Calculated properties

Calculations on FePt2Pd [P4/mmm] with PET-OMat-S (machine-learned potential) (remark: not the ground state) yield a bulk modulus of 162 GPa.